First-principles data

Crystal	System	Theory	Remark	Result
α-cristobalite SiO2(101) with 4.9 single silanols per nm²	V atom (in C3H8O3V; bonded to 3 O, and to O of the surface) of the adsorbed product of the step O-VO(OiPr)2* + H2O → O-VO(OH)(OiPr)* + iPrOH (earlier: VO(OiPr)3 binds at O-H and loses OiPr as iPrOH), coverage 0.61 per nm²	PBEsol ΔSCF on r2SCAN+rVV10 geometries	not checked against measurements; the product may have lower forms; less sure, as electrons probably drifted into a level that the hole pulls down; less sure for a transition metal in a compound	core-level V 2p3/2 binding-energy shift (relative to V bonded to 4 O in gaseous VO(OiPr)3) 0.78 eV
hydroxyl-covered monoclinic HfO2(-111) with OH densities of 2.3 nm⁻² (terminal) and 2.3 nm⁻² (bridging)	V atom (in Cl2OV; bonded to O and 2 Cl, and to 2 O of the surface) of the adsorbed product of the step O-H* + VOCl3 → O-VOCl2* + HCl, at a coverage of 0.76/nm²	r2SCAN ΔSCF on r2SCAN+rVV10 geometries	not checked against measurements; the product may have lower forms; less sure, as electrons probably drifted into a level that the hole pulls down; less sure for a transition metal in a compound	V 2p3/2 core-level shift relative to V bonded to O and 3 Cl in gas-phase VOCl3 -2.11 eV; ΔBE_final(V 2p3/2) vs. V bonded to O and 3 Cl in gas-phase VOCl3 -1.74 eV